DFT results

With HSE06, we obtain for hexagonal Au5 Sb1 (P-62m) a computed band gap of 0.0 eV. Calculations on monoclinic O9 Si2 Sr3 Zr1 (P2_1/c) with HSE06 yield a computed band gap of 6.2 eV. Calculations on monoclinic K2 Se4 Tl1 U1 (P2/m) with HSE06 yield a computed band gap of 1.2 eV. With HSE06, we obtain for LiEr2(SO4)2F3 (Pbcn) (remark: 4f levels left out) a computed band gap of 8.2 eV. With HSE06, we obtain for orthorhombic Ca1 Cu1 Np1 Se3 (Cmcm) a computed band gap of 1.2 eV. Calculations on antiperovskite Fe3SnC (Pm-3m) with HSE06 yield a computed band gap of 0.0 eV. Calculations on monoclinic Br1 Hg1 La1 O2 (P2_1/m) with HSE06 yield a computed band gap of 3.9 eV. With HSE06, we obtain for BSe (R-3m) a computed band gap of 2.6 eV. With HSE06, we obtain for triclinic C12H16Cl2O3S (P-1) a computed band gap of 5.0 eV. Calculations on rhombohedral C4 Na1 O12 Zn3 (R32) with HSE06 yield a computed band gap of 0.0 eV. Calculations on Mg5Au6Sn (Cmmm) with HSE06 yield a computed band gap of 0.0 eV. With HSE06, we obtain for PoF4 (I41/amd) a computed band gap of 5.6 eV.